Calculations on an m-ZrO2 (111) slab in vacuum (P21/c, 5 cation layers) (1 HCl adsorbed on each surface per 49 Å² cell) with r²SCAN+rVV10 (remark: not checked against measurements) yield an effective coordination number in cation layer 1 (counted from the surface, mean of both faces) of 5.9, an effective coordination number in cation layer 2 (counted from the surface, mean of both faces) of 6.6 and an effective coordination number in cation layer 3 (counted from the surface, mean of both faces) of 6.7. With r²SCAN+rVV10, we obtain for an unsupported (110) thin film of I41/amd anatase TiO2 with a thickness of 10 metal-atom layers (bare surfaces) (remark: not checked against measurements) an effective coordination number in cation layer 1 (counted from the surface, mean of both faces) of 4.0, an effective coordination number in cation layer 2 (counted from the surface, mean of both faces) of 5.4, an effective coordination number in cation layer 3 (counted from the surface, mean of both faces) of 5.8, an effective coordination number in cation layer 4 (counted from the surface, mean of both faces) of 5.9 and an effective coordination number in cation layer 5 (counted from the surface, mean of both faces) of 5.9. Calculations on an unsupported 8-cation-layer (110) slab cleaved from ferroelectric o-HfO2 (Pca21) (polar along c, each face carrying 1 NH in place of 1 O per 36 Å²) with r²SCAN+rVV10 (remark: not checked against measurements) yield an effective coordination number in cation layer 1 (counted from the surface, mean of both faces) of 5.3, an effective coordination number in cation layer 2 (counted from the surface, mean of both faces) of 6.55, an effective coordination number in cation layer 3 (counted from the surface, mean of both faces) of 6.9 and an effective coordination number in cation layer 4 (counted from the surface, mean of both faces) of 6.8. Calculations on an m-Hf0.5Zr0.5O2 (101) slab in vacuum (P21/c, 12 cation layers) (alternating Hf/Zr atomic layers, clean surfaces) with r²SCAN+rVV10 (remark: not checked against measurements) yield an effective coordination number in cation layer 1 (counted from the surface, mean of both faces) of 4.8, an effective coordination number in cation layer 2 (counted from the surface, mean of both faces) of 5.9, an effective coordination number in cation layer 3 (counted from the surface, mean of both faces) of 6.8, an effective coordination number in cation layer 4 (counted from the surface, mean of both faces) of 6.7, an effective coordination number in cation layer 5 (counted from the surface, mean of both faces) of 6.7 and an effective coordination number in cation layer 6 (counted from the surface, mean of both faces) of 6.7. Calculations on a free-standing fluorite (Fm-3m) CeO2(100) slab with 7 cation layers (bare surfaces) with r²SCAN+rVV10 (remark: not checked against measurements) yield an effective coordination number in cation layer 1 (counted from the surface, mean of both faces) of 5.3, an effective coordination number in cation layer 2 (counted from the surface, mean of both faces) of 7.5, an effective coordination number in cation layer 3 (counted from the surface, mean of both faces) of 7.9 and an effective coordination number in cation layer 4 (counted from the surface, mean of both faces) of 7.9. With r²SCAN+rVV10, we obtain for a free-standing (0001) film of 6 cation layers cut from layered hexagonal (P63/mmc) ZnO (indices in the a, b, c = 3.4, 3.4, 4.4 Å setting, adsorbate-free) (remark: not checked against measurements) an effective coordination number in cation layer 1 (counted from the surface, mean of both faces) of 3.7, an effective coordination number in cation layer 2 (counted from the surface, mean of both faces) of 4.4 and an effective coordination number in cation layer 3 (counted from the surface, mean of both faces) of 4.4. With r²SCAN+rVV10, we obtain for a β-Ga2O3 film (C2/m phase, (010) orientation, free-standing, 5 cation layers) (indices in the a, b, c = 12.2, 3.0, 5.8 Å setting, adsorbate-free) (remark: not checked against measurements; it may have no barrier to the lower form; only metastable) an effective coordination number in cation layer 1 (counted from the face with the higher vacuum level) of 3.5, an effective coordination number in cation layer 2 (counted from the face with the higher vacuum level) of 4.3, an effective coordination number in cation layer 3 (counted from the face with the higher vacuum level) of 4.9, an effective coordination number in cation layer 4 (counted from the face with the higher vacuum level) of 4.7 and an effective coordination number in cation layer 5 (counted from the face with the higher vacuum level) of 3.4. Calculations on a free-standing (110) film of 4 cation layers cut from rutile (P42/mnm) SnO2 (at -2% biaxial strain, bare) with r²SCAN+rVV10 (remark: not checked against measurements) yield an effective coordination number in cation layer 1 (counted from the surface, mean of both faces) of 5.4 and an effective coordination number in cation layer 2 (counted from the surface, mean of both faces) of 6.0. With r²SCAN+rVV10, we obtain for an isolated slab of 8 cation layers cleaved from bulk α-Al2O3 (corundum, R-3c) along the (0001) plane (indexed with a = 4.8 Å, b = 4.8 Å, c = 13.0 Å, slab cell relaxed in plane, per-area values normalized to the as-cut area, no adsorbates) (remark: not checked against measurements) an effective coordination number in cation layer 1 (counted from the surface, mean of both faces) of 4.3, an effective coordination number in cation layer 2 (counted from the surface, mean of both faces) of 5.9, an effective coordination number in cation layer 3 (counted from the surface, mean of both faces) of 5.8 and an effective coordination number in cation layer 4 (counted from the surface, mean of both faces) of 5.8. With r²SCAN+rVV10, we obtain for free-standing wz-GaN(0001) (bulk space group P6_3mc, thickness of 4 cation layers) (2×2 slab, positive and negative faces covered with OH⁻ and H⁺, respectively, at 3 per 35 Å² each) (remark: not checked against measurements) an effective coordination number in cation layer 1 (counted from the polarization's positive face) of 4.5, an effective coordination number in cation layer 2 (counted from the polarization's positive face) of 4.0, an effective coordination number in cation layer 3 (counted from the polarization's positive face) of 4.0 and an effective coordination number in cation layer 4 (counted from the polarization's positive face) of 4.0. Calculations on the 8-cation-layer free-standing (100) slab of NaCl-type AlN (Fm-3m) (bare surfaces) with r²SCAN+rVV10 (remark: not checked against measurements) yield an effective coordination number in cation layer 1 (counted from the surface, mean of both faces) of 5.0, an effective coordination number in cation layer 2 (counted from the surface, mean of both faces) of 6.0, an effective coordination number in cation layer 3 (counted from the surface, mean of both faces) of 6.0 and an effective coordination number in cation layer 4 (counted from the surface, mean of both faces) of 6.0.